HSE06 on r2SCAN geometries run on amorphous In2O3, O atom (neighbours In at 2.03 Å (which has 4 O), In at 2.09 Å (5 O), In at 2.17 Å (5 O); 3.52 Å from the defect) at interstitial H (charge -1; as H on metal; nearest metals In at 1.8 Å, In at 2.0 Å, In at 3.1 Å, In at 3.4 Å and In at 3.4 Å) (remark: such values missed their lab check; a learned potential made the glass; usually not the lowest form at this charge; includes a lasting rearrangement of the glass) finished: C_Q (e²qQ/h) of ¹⁷O = 5.14 MHz, EFG asymmetry parameter η = 0.21
transition-state theory on r2SCAN+rVV10 run on otherwise H-covered Si(110), reaction SiH2Cl2(g) → SiH2Cl* + Cl* (dissociative adsorption) at two top atoms that surface each other across a trough (bare Si and bare Si), 1.25 nm² cell (remark: this method missed its lab check on barriers; a lower path may exist) finished: log10(k/s⁻¹) from the adsorbed state at 800 °C = 9.8
RPBE run on single copper adatom on Co(0001) whose surface layer is a quarter Si (remark: the added element's arrangement is assumed) finished: nearest-neighbor Co distance at the lowest-energy site = 2.45 Å, zad − z_top(clean) at the lowest-energy site = 1.94 Å, Bader charge q in the most favorable site = 0.03 e, abs(ms) of the adatom from Hirshfeld partitioning, lowest-energy adsorption site = 0.11 μB
scalar-relativistic ωB97M-V run on an isolated pair of neutral Ga and Cd atoms, lowest electronic state found, relative to the separate atoms (remark: not checked against measurements) finished: interaction potential at an internuclear distance of 0.3 Å = 9216.6 eV, interaction potential at an internuclear distance of 0.35 Å = 6167.2 eV, interaction potential at an internuclear distance of 0.4 Å = 4318.1 eV, interaction potential at an internuclear distance of 0.45 Å = 3106.4 eV, interaction potential at an internuclear distance of 0.5 Å = 2211.9 eV, interaction potential at an internuclear distance of 0.6 Å = 1183.0 eV
r2SCAN with semicore states run on amorphous InGaZnO4, O atom (bonded to 2 Ga and 1 Zn at 1.79 to 1.96 Å), defect-free, quenched sample 1 (remark: such values missed their lab check; a learned potential made the glass) finished: C_Q (e²qQ/h) of ¹⁷O = 4.94 MHz
rev-vdW-DF2 run on pseudomorphic Pd film on the bare W-terminated WC(0001) surface (remark: the same calculation in r2SCAN+rVV10 missed its lab check on wetting) finished: incremental formation energy per atom of layer 1 vs. unstrained bulk metal (negative values indicate wetting) = -0.92 eV, ΔE per atom for adding monolayer 2 from unstrained bulk metal = -0.11 eV, ΔE per atom for adding monolayer 3 from unstrained bulk metal = 0.19 eV, Δγ = (EML/sub − E_sub − N E_bulk)/A = -2.01 J/m², binding energy per atom of the first monolayer relative to free atoms (positive = bound) = 4.94 eV
HISS + one-dimensional multiphonon theory with HSE06 coupling run on baddeleyite-type hafnium oxide, silver-for-hafnium substitution, μ_tot(q = +2) = 1 μB, μ_tot(q = +1) = 0 μB, q = +1 in a metastable atomic configuration (remark: the host also self-traps holes; such values missed their lab check badly, and real capture can be far faster) finished: hole-capture cross section of the +1 charge state at 300 K, direct multiphonon process = 6.7e-19 cm²
HSE06 on r2SCAN geometries run on a-In–Ga–Zn–O with cation ratio In:Ga:Zn = 5:1:3, O atom (bonded to 4 Zn; 3.13 Å from the defect) at an O vacancy (charge +2; the missing O was bonded to 2 In and 2 Zn; nearest metals Zn at 2.3 Å, In at 2.6 Å, Zn at 2.8 Å, In at 2.8 Å and Ga at 3.1 Å) (remark: such values missed their lab check; a learned potential made the glass; includes a lasting rearrangement of the glass) finished: C_Q (e²qQ/h) of ¹⁷O = 1.91 MHz
HSE06 run on ordered Hf0.5Zr0.5O2 (Pc), vacant oxygen site neighboring an aluminum-for-zirconium substitution, alloy with ordered site occupancies, energetically preferred defect structure taken separately for each charge (remark: not checked against measurements) finished: P_min (q = +1, EF at VBM), lowest principal value of the elastic dipole tensor Pij (P > 0 for expansion) = -7.5 eV, middle eigenvalue of the elastic dipole tensor, charge state +1, EF at the valence band maximum (positive for lattice expansion) = -0.4 eV, most positive principal value of the elastic dipole tensor for charge state +1, Fermi level pinned at the VBM (positive for an expansive defect) = 6.1 eV
ωB97M-V/C-PCM//B3LYP-D4 run on the aqueous oxidation of the Si-Sb bond of SiH2(OH)-SbH2 (a cluster model of antimony-doped silicon) by HO2⁻, 3 further explicit waters, etchant at 1 mol/L, multistep oxidation (remark: this method missed its lab check) finished: ΔG(separated reactants → reactant complex) at 25 °C = -16.0 kJ mol⁻¹, Gibbs free energy change at 25 °C from the separated reactants to transition state 1 (Si-O bond-forming step) = 16.8 kJ mol⁻¹, G(adduct intermediate) − G(separated reactants) at 25 °C = -27.4 kJ mol⁻¹, free energy of the second transition state (formation of the Sb-O bond with cleavage of the Si-Sb and O-O bonds) with respect to the isolated reactants at 25 °C = 1.4 kJ mol⁻¹, ΔGPC relative to isolated reactants (T = 25 °C) = -417.3 kJ mol⁻¹
PW6B95-D3(BJ)//ωB97X-D3(BJ) run on the gas-phase reaction Ru(C2H5)Cp(CO)2 + B(OH)(OSiH3)2 → Ru(OB(OSiH3)2)Cp(CO)2 + C2H6, second reactant: a molecular model of boron's hydroxyl; surface modeled: silica (remark: not checked against measurements) finished: singlet TS enthalpy at 298 K with respect to the isolated reactants (step 1 of 2) = 140.8 kJ mol⁻¹
r2SCAN+rVV10 run on wurtzite AlN alloyed with Li and Ti at 4.17% and 8.33% of the cation sites, respectively, cell and ions relaxed to zero stress, one Al42Ti4Li2N48 SQS cell, single ferroelectric domain (remark: this method missed its lab check) finished: 33 component of the piezoelectric strain tensor d = 6.9 pm/V, 31 component of the piezoelectric strain tensor d = -2.7 pm/V, 15 component of the piezoelectric strain tensor d = -2.4 pm/V, effective thin-film piezoelectric constant d33,f, clamped in plane, along c = 5.05 pm/V
ωB97X-D3(BJ) run on an intermediate of the gas-phase ligand exchange AlF3 + Al(CH3)2Cl → AlClF2 + Al(CH3)2F, singlet, with both the old and the new bonds finished: aluminum–fluorine distance for the bond that the reaction cleaves = 1.78 Å, Mayer bond order (MBO) of the Al–F bond cleaved during the reaction = 0.66, aluminum–chlorine distance for the bond that the reaction cleaves = 2.36 Å, Mayer bond order (MBO) of the Al–Cl bond cleaved during the reaction = 0.54, Al–Cl distance (bond formed in the reaction) = 2.22 Å, Al-Cl MBO (bond formed on reaction) = 0.77
optB88-vdW//rev-vdW-DF2 run on Ti(CH3)Cl2* ⟶ Ti(CH3)Cl* + Cl* at the Al-terminated (110) facet of γ-phase TiAl (remark: this method puts whole depositions too far uphill) finished: reaction energy with each species adsorbed separately = 0.37 eV
r2SCAN+rVV10 with PBEsol's Born charges and ε∞ run on RP-phase Sr2TiO4 with 4 Ca_Sr per 4 f.u., lowest arrangement found, stress-free, space group P-421m, the ideal Ruddlesden-Popper cell's axes a ≤ b, single domain at 0 K and fixed strain (remark: this method missed its lab check) finished: mean zero-frequency dielectric permittivity ε(0) = 49.2, static relative permittivity along the a axis = 64.2, εb(0) = 64.2, static permittivity εc = 19.1
r2SCAN+rVV10 run on MoCl5 adsorbed on bare α-quartz SiO2(0001) with siloxane-bridge termination, undissociated, 0.70 molecules/nm² (remark: not checked against measurements) finished: adsorption energy (negative if bound) = -0.43 eV
RPBE on r2SCAN geometries run on Cu (copper) (Fm-3m), La on Cu's site at the extrinsic stacking fault on (111) (remark: not checked against measurements) finished: E_seg at the site nearest the fault plane, negative for binding = -0.110 eV
r²SCAN run on ZrO2 (polar orthorhombic, No. 29) doped with In and Ta on 6.25% and 6.25% of the cation sites respectively, cell and ions relaxed to zero stress, single Zr28In2Ta2O64 SQS cell (remark: not checked against measurements) finished: lattice constant a = 5.286 Å, b = 5.063 Å, lattice parameter c = 5.095 Å
r2SCAN-D4//ωB97X-D3(BJ) run on polar dissociation of an isolated IrO2I2 molecule to IrO2I⁺ and I⁻ by electron impact (remark: not checked against measurements) finished: Eth (thermochemical, 0 K) = 7.28 eV
B2GP-PLYP-D3(BJ)//ωB97X-D3(BJ) run on the gas-phase dissociative ionization e⁻ + SiCl(OMe)2 → SiCl(OMe) + OCH3⁺ (rearranged) + 2 e⁻ (remark: not checked against measurements) finished: Eth (thermochemical, 0 K) = 10.08 eV
r²SCAN run on vacancy-compensated Al-doped Pca2₁ HfO2, Al on 12.5% of cation sites and vacancies on 3.12% of O sites, (001) thin film under 0% biaxial strain, one quasirandom Hf28Al4O62 supercell (remark: not checked against measurements; a more distorted form of the stress-free polar phase is lower) finished: lattice constant a = 5.278 Å, b = 4.982 Å, lattice parameter c = 5.047 Å
rev-vdW-DF2 run on clean (100) facet of TiN, ordered monolayer of the phosphonic acid C6H7O3P (R-PO(OH)2 → RPO3* + H2, R = phenyl) (remark: not checked against measurements; a small difference, which magnifies errors) finished: differential reaction energy per molecule from 3.20 to 3.74 molecules/nm² (negative = favorable) = -0.9 eV, differential reaction energy per molecule from 3.74 to 4.48 molecules/nm² (negative = favorable) = -2.6 eV
PBE0-D3(BJ)//ωB97X-D3(BJ) run on gas-phase ion-pair formation e⁻ + HfCl2(OEt) → HfCl2⁻ + OEt⁺ (rearranged) + e⁻ (remark: not checked against measurements) finished: Eth (thermochemical, 0 K) = 10.30 eV
rev-vdW-DF2 run on the reaction HCOOH* → COOH* + H* on Mo(110) precovered with 7.1 F per nm², 1.12 nm² cell (remark: this method missed its lab check on clean surfaces' barriers; the barrier may be too high, as the path starts above the reactants' lowest state; the layer rearranges into a higher form than its reference, and a lower one may exist) finished: Ea,rev (from separately adsorbed products) = 0.71 eV, transition-state energy relative to that on the clean surface, both referenced to the gas phase = 0.43 eV